At the MS2 level, Cs2SiF6 (space group Fm-3m) shows a me* of 0.52 m_e.